Calculated properties

Within binary-encounter-Bethe (BEB) theory on G0W0 levels//ωB97X-D3(BJ), gaseous IrCp(CO)(OH2) (name: aqua(carbonyl)(cyclopentadienyl)iridium) (remark: not checked against measurements) is found to have a Maxwellian electron-impact ionization rate coefficient at T_e = 2 eV of 2.5e-15 m³/s, a Maxwellian electron-impact ionization rate coefficient at T_e = 3 eV of 1.2e-14 m³/s, a Maxwellian electron-impact ionization rate coefficient at T_e = 5 eV of 5.3e-14 m³/s and a Maxwellian electron-impact ionization rate coefficient at T_e = 10 eV of 2.2e-13 m³/s.